{"formula": "Pd6SbTe2", "sg": "I4mm", "xc": "MS-PBEl", "computed band gap [eV]": 0.0}
{"formula": "zinc-blende mercury(II) selenide", "sg": "F-43m", "xc": "revTPSS", "computed band gap [eV]": 0.0, "measured": "band gap = 0.0 eV (zero-gap material)"}
{"formula": "FePt6Ag", "sg": "P4/mmm", "xc": "PBEsol+DMFT", "computed band gap [eV]": 0.0}
{"formula": "C16F8I2", "sg": "P21/c", "case": "at 8 GPa", "xc": "r2SCAN+D3(BJ)", "computed band gap [eV]": 2.0}
{"formula": "KSe3", "sg": "C2", "xc": "HSE", "computed band gap [eV]": 2.1}
{"formula": "cubic potassium chlorostannate", "sg": "Fm-3m", "case": "-1% biaxial strain in the (001) plane", "xc": "HSE06@PBE", "computed band gap [eV]": 3.7}
{"formula": "Rb2MgCdF6", "sg": "Fm-3m", "case": "+1% biaxial strain in the (001) plane", "xc": "GGA-PBEsol", "computed band gap [eV]": 5.0}
{"formula": "GaAsO3", "sg": "R3m", "xc": "LDA", "computed band gap [eV]": 2.9}
{"formula": "SnO2 (tin(IV) oxide)", "sg": "I4/m", "xc": "r²SCAN", "computed band gap [eV]": 2.6, "measured": "SnO2 (phase not stated): band gap = 3.5 eV (before swift heavy ion irradiation)"}
{"formula": "Na2Li2SeTe", "sg": "P4mm", "xc": "WC", "computed band gap [eV]": 2.0}
{"formula": "Y2OsPt3Si4", "sg": "P-4m2", "case": "+2.4% biaxial strain in the (001) plane, other dimensions held", "xc": "HSE", "computed band gap [eV]": 0.0}
{"formula": "Cs2K2Zn4Sb3P", "sg": "Cm", "case": "+2.4% uniaxial strain along [001], other dimensions held", "xc": "GGA-PBEsol", "computed band gap [eV]": 0.0}
{"formula": "MgCuO2", "sg": "I4mm", "case": "on the lattice of MgSnO2", "xc": "PBEsol+DMFT", "computed band gap [eV]": 1.4}
{"formula": "CdZn4Se3Te2", "sg": "Cm", "case": "-0.8% biaxial strain in the (001) plane", "xc": "HSE", "computed band gap [eV]": 1.6}
{"formula": "TlPbI3", "sg": "Cmcm", "xc": "GGA-PBEsol", "computed band gap [eV]": 2.0, "measured": "band gap = 2.3 eV (indirect)"}
{"formula": "InB5N4P2", "sg": "P-6m2", "xc": "HSE", "computed band gap [eV]": 0.0}